First-principles data

Q: What does PBEsol+SOC give for a MnNi2(001) slab [I4_1/amd, tetragonal] (5.4 Å thick film)?
A: The DOS near E_F (about ±0.2 eV) is 1.308 states/eV per atom, the maximum local spin moment is 3.570 μB and the highest atom-resolved orbital moment m_L in absolute value is 0.023 μB.

Task: estimate the r2SCAN result for BiGaO3 [Pnma] (remark: doubtful).
Answer: electron effective mass m* 0.79 m_e